First-principles data

We ran transition-state theory on rev-vdW-DF2//r²SCAN+rVV10 on trichloro(propyl)silane adsorbed on amorphous HfO₂ film surface with an areal OH density of 6.7/nm² (in-plane cell area 1.19 nm²) (remark: not checked against measurements; includes a rearrangement of the surface; one patch of a glass that a learned potential made) and found that its log10 of the rate constant of molecular desorption in s⁻¹ (150 °C) is 11.8.